Simulation summary

Formula  Space group  System  Functional  Remark  Result  experimental value
bare (110) face of tungsten  -  reaction MoF6 → MoF5* + F* at a full inhibitor layer of pyridine (bound by pyridine → C5H4N* + ½ H2; 4.7 per nm²), surface cell area 1.48 nm², p = 10 Pa  transition-state theory on optB88-vdW//r2SCAN+rVV10  not checked against measurements; each molecule is taken to wait as the bound ion; from a constrained structure, not a true saddle; other bonds change too; the adsorbed precursor is ionized, so this holds only at about one per cell; the inhibitors move aside, over an unknown barrier; the top may be a constrained point on the way into the layer; with estimated vibrations  Arrhenius activation energy of the surface reaction starting from the adsorbed state at 400 °C 1.52 eV; log10 k_fwd (k_fwd in s⁻¹, adsorbed reactant) at 400 °C 0.8; log10 of the forward rate per site in s⁻¹ at 400 °C, ignoring the reverse reaction 0.8  -
Ga0.75Sc0.25N (wurtzite), Al content 33.3% of cation sites  -  σ = 0, Ga20Al16Sc12N48 SQS (one configuration), homogeneous P reversal, wurtzite → h-BN-like → inverted wurtzite  HSE06 on r2SCAN+rVV10 geometries  not checked against measurements  polarization reversal barrier 213.4 meV per formula unit  -
monoclinic HfO2  P2_1/c  iridium in an interstitial position (Ir_i), N↑ − N↓ equivalent to 1 μB at q = +2 and 0 μB at q = +1  DD-r2SCAN  such values missed their lab check  vertical PL energy, conduction band electron captured by the defect at q = +2 2.72 eV; vertical photoionization energy for electron emission from charge state +1 4.68 eV  -
aqueous cleavage of the Si-Cl bond of Si(OSiH3)3-Cl (a cluster model of SiO2 with leftover Cl) by water  -  microsolvated by 3 additional waters, in pure water, direct adduct-free channel  LC-ωPBE-D3(BJ)/SMD//B3LYP-D4  this method missed its lab check; the change with temperature is unreliable  log10 of the Eyring rate constant per bond (s⁻¹) in pure water at 80 °C 4.0; log10 of the Eyring rate constant per bond (s⁻¹) in pure water at 160 °C 4.2  -
pair of neutral Zr and Xe atoms in vacuum  -  collision treated classically, repulsive wall only, lowest state found, as a function of relative translational energy  scalar-relativistic MP2  not checked against measurements  σm at 100 eV 5.96 Å²; σm at 300 eV 3.64 Å²; σm at 1000 eV 1.93 Å²; σm at 3000 eV 1.03 Å²  -
gas-phase dissociative electron attachment e⁻ + Si(GeH3)(OMe)3 → Si(OMe)3⁻ + GeH3  -  -  B2GP-PLYP-D3(BJ)//ωB97X-D3(BJ)  not checked against measurements  thermodynamic energy threshold E_thr at 0 K 2.04 eV  -
interstitial H near the interface of SiO2 on the polar faces of GaN  -  0.1 Å into the amorphous SiO2 from interface 2, the N face, (000-1), of GaN against SiO2, bonded to 1 N at charge +1, bonded to 1 Si at charge -1, Fermi level at the VBM of GaN, against H2 molecules  HSE06  one site in one model; the H stays a proton, with its electrons on the stack's own atoms; not checked against measurements  E^f (q = 0) 1.35 eV  -
α-cristobalite SiO2(101) with 4.9 single silanols per nm²  -  band of the O-H stretch of hydrogen-bonded OH bonded to Si (2 modes per cell) at the reacting site before the step Hf-O-H* + HfCl4 → Hf-O-HfCl3* + HCl (earlier: HfCl4 binds at O-H and loses Cl as HCl, then H2O replaces the grafted group's Cl with OH, releasing HCl (three times)), 1.6 nm² cell  r2SCAN+rVV10  such values missed their lab check in r2SCAN+rVV10  ω_harm (intensity-weighted mean) 3338 cm-1; harmonic frequency with H replaced by D 2438 cm-1  -
HfCl4 on hydroxylated wz-ZnO(10-10) (3.0 terminal OH, 3.0 bridging OH, 3.0 H2O per nm²)  -  molecularly adsorbed at 0.75 per nm²  RPA+rSE@PBEsol//r2SCAN+rVV10  not checked against measurements; a bond of the surface opens  E_ads (negative for stable adsorption) -2.38 eV  -
clean AlN(10-10) surface  -  reaction N2H4(g) → N2H3* + H* (dissociative adsorption; N2H3 goes to the Al atom and H to the N atom) at two bonded surface atoms (bare Al and bare N), 1.23 nm² supercell  transition-state theory on rev-vdW-DF2//r2SCAN+rVV10  r2SCAN+rVV10 missed its lab check on barriers  lg(k/s⁻¹), adsorbed state → TS, at 1100 °C 11.6; lg(k/s⁻¹), adsorbed state → TS, at 1350 °C 11.9; lg(k/s⁻¹), adsorbed state → TS, at 1600 °C 12.0  -
a-InGaZnO4 (cooling rate 3 K/ps)  -  O atom (bonded to 1 In, 1 Ga and 1 Zn; 3.18 Å from the defect) at an O vacancy holding two H (charge +2; as one H on metal and a hydroxyl; the missing O was bonded to 3 In and 1 Zn; nearest metals In at 2.1 Å, In at 2.1 Å, In at 2.6 Å, Zn at 2.7 Å and Ga at 3.2 Å)  r2SCAN  not checked against measurements; a learned potential made the glass; without the cell's charged background, about 0.2 eV higher per unit of positive charge; with the core hole its sign may differ  initial-state ΔBE(O 1s) vs. the O mean in the defect-free film -0.15 eV; O 1s binding energy shift without final-state effects, relative to the same atom in the absence of the defect 0.00 eV  -
Zn5/Ru(0001)  -  lowest-energy structure found, unreacted with the surface  r2SCAN+rVV10  this method missed its lab check; a larger cell may hold a lower, longer shape  E_f/atom, referenced to the bulk metal -0.50 eV; Eb = (E_slab + n E_atom − E_cluster/slab)/n 2.19 eV; energy to split into supported clusters of 3 and 2 atoms 0.38 eV  -
Ge  -  oxygen in an interstitial position paired with a substitutional silicon atom (O_i–Si_Ge), at the measured lattice, charge 0, atom: O with 1 Si at 1.61 Å and 1 Ge at 1.79 Å, part of the defect  HSE06 ΔSCF on r2SCAN geometries  such values missed their lab check; one k-point can split like atoms by about 0.3 eV  O 1s core-level shift with respect to the oxygen interstitial in the 0 charge state 0.61 eV  -
GaAs  F-43m  intrinsic stacking fault (ISF) on (111), at an electron carrier density ne of 2×10^20 cm^-3  r2SCAN  not checked against measurements  fault energy per unit area 52.6 mJ/m²  -
diamond (C)  -  interstitial iron (Fe_i) diffusion, path: the lowest for long-range travel, charge +1  HSE06  the same calculation in r2SCAN missed its lab check  minimum eigenvalue of ΔPij = Pij(saddle) − ⟨Pij(ground state)⟩, averaged over orientations, P being the elastic dipole tensor (positive for expansion) -11.6 eV; ΔP2 (ΔP1 ≤ ΔP2 ≤ ΔP3), principal values of the saddle-point elastic dipole minus the orientation-averaged ground-state dipole, positive = expansive 5.8 eV; largest eigenvalue of ΔPij = Pij(saddle) − ⟨Pij(ground state)⟩ averaged over orientations (positive for lattice expansion) 19.2 eV  -
adsorbate-free Ir (111) facet  -  surface Ir atom (bonded to 9 Ir, and to N of the adsorbate; 0.1 Å above the adsorbate-free surface's top heavy atom; one of 3 alike) beside the adsorbed product of the step NMe2* → NMe* + CH3* (earlier: NMe2 is adsorbed alone), coverage 0.98 × 10¹⁴ cm⁻²  r2SCAN+rVV10  the product may have lower forms  Ir-Ir bond length (min) 2.68 Å; longest Ir-Ir bond distance 2.77 Å; Ir–N bond length to the adsorbate 2.02 Å  -
anatase TiO2 with 2 Lu for Ti and 1 O vacancy in 12 formula units  -  lowest arrangement found, stress-free, space group P1, the ideal anatase cell's axes a ≤ b  PBEsol  the same calculation in r2SCAN+rVV10 missed its lab check  frequency of the soft mode polarized along a 101 cm-1; b-axis soft-mode frequency 129 cm-1; soft-mode frequency (E ∥ c) 364 cm-1; soft-mode share of the a-axis lattice permittivity 0.15; ratio of the soft-mode dielectric strength to the ionic permittivity along b 0.16; soft-mode fraction of the ionic dielectric constant along c 0.14  -
Σ19 (331)[1-10] symmetric tilt grain boundary in fcc Al  -  -  r2SCAN  this method missed its lab check  grain boundary formation energy 0.6 J m⁻²; excess volume per area, ΔV/A 0.47 Å  -
4H-SiC  -  substitutional tungsten on the silicon site (W_Si), at the k site of Si, total magnetic moment 1 μ_B for q = +1 and 2 μ_B for q = 0  HISS  this method missed its lab check  trap level Et − Ev (+1/0) 1.89 eV; trap depth Ec − Et (+1/0) 1.80 eV  SiC (4H, P63mc): defect level below the conduction band = 1.45 eV (for W, deep donor (+/0), approximate optical photoionization threshold, photo-induced absorption threshold)
gaseous Ge(OH)(acac)  -  name: (acetylacetonato)(hydroxo)germanium  ωB97X-D3(BJ)  -  zero point energy (ZPE) 3.454 eV  -
cleavage of the W–O bond by aqueous HF2⁻ in the WO2(OH)-OWO2OH cluster model of WO3  -  microsolvated by 3 extra waters, 1 mol/L etchant, metal binds the entering ligand first  PBE0-D3(BJ)/SMD//B3LYP-D4  this method missed its lab check; includes the metal's uptake of water; the metal may hold too few waters; forms with a further bridge, which can be much lower, were left out  relative Gibbs energy of the pre-reactive complex (25 °C, separated reactants as zero) -37.3 kJ mol⁻¹; Gibbs energy change at 25 °C from the separated reactants to the first intermediate (bond uncleaved, metal bearing a new group other than water) -49.1 kJ mol⁻¹; free energy of the second transition state (W–F bond formation and hydrogen transfer) with respect to the isolated reactants at 25 °C -34.5 kJ mol⁻¹; Gibbs free energy change at 25 °C from the separated reactants to the second intermediate, with the bond intact and a new non-water ligand on the metal center -75.4 kJ mol⁻¹; ΔG of the product complex vs. separated reactants (25 °C) -45.2 kJ mol⁻¹  -
SnO2 (P42/mnm) with W on 4.17% of the Sn sites (1.1×10²¹ cm⁻³)  -  periodic array of neutral dopants, at the undoped r2SCAN lattice, no spin-orbit coupling  TASK on r2SCAN geometries  the same calculation in HSE06 missed its lab check; dopant states pin the Fermi level, so the carrier count is an estimate  electron optical mass parallel to c for the rigid-band host at equal carrier concentration 0.309 m₀; optical mass tensor component normal to c for undoped host bands rigidly filled to the same electron density 0.374 m₀  -
sandwich of non-crystalline Al2O3 between TiN(001) slabs (oxygen content raised by 5.2 atoms per nm²)  -  N atom (bonded to 6 Ti at 2.07 to 2.42 Å; 2.2 Å into the electrode from the electrode's outer plane) in a stack  r2SCAN  one small model of the interface; the stack has a lower, rebuilt form  q_Bader(N) in the ground state -1.78 e  -
atomic H adsorbed on fluorinated bixbyite Y2O3(111), with 3.1 bridging F per nm²  -  coverage of 0.52 × 10¹⁴ cm⁻²  r2SCAN+rVV10  -  sum of the net atomic Bader charges over the adsorbate 0.56 e; VL shift upon adsorption 0.26 eV; absolute Hirshfeld spin moment of the adsorbate 0.01 Bohr magnetons  -